## VGaSc2O6 in No. 146
r2SCAN+U results
formation energy from the elements: -3.10 eV/atom

## Mn3SiS2F6 in C2
r2SCAN+U results
formation energy from the elements: -2.50 eV/atom

## MoKTeO6 in No. 163
r2SCAN results
formation energy from the elements: -1.68 eV/atom

## CaMg14Hf in P4/mmm
r2SCAN results
formation energy from the elements: 0.05 eV/atom

## K3Hg(NO2)4(NO3) in Pnma
r2SCAN results
formation energy from the elements: -0.76 eV/atom

## RhNi4La2Si3 in No. 115
r2SCAN results
formation energy from the elements: -0.65 eV/atom

## GaAu2Ca6 in No. 69
r2SCAN results
formation energy from the elements: -0.52 eV/atom

## PtRhMg2 in No. 123
r2SCAN results
formation energy from the elements: -0.71 eV/atom

## Re2O11P2 in No. 62
r2SCAN results
formation energy from the elements: -1.98 eV/atom

## PdSe2O5 in No. 15
r2SCAN+rVV10 results
formation energy from the elements: -0.73 eV/atom

## AuPdLaGe2 in No. 119
r2SCAN results
formation energy from the elements: -0.77 eV/atom

## CuAg2F5 in No. 55
r2SCAN+U results
formation energy from the elements: -1.47 eV/atom